Computed values

formula, case, theory, d_min(C_mol–C_surf) [Å], "shortest O–Ti distance between the molecule and the surface (O in the molecule, Ti in the surface) [Å]", "shortest C–Ti distance between the molecule and the surface (C in the molecule, Ti in the surface) [Å]", largest C-O bond stretch on adsorption [%], net charge of the adsorbed molecule by Bader charge analysis [e]
clean TiC(100), "Mo(CO)6 adsorbed, in-plane cell area 1.21 nm²", r2SCAN+rVV10, 1.39, 2.04, 2.31, 14, -1.08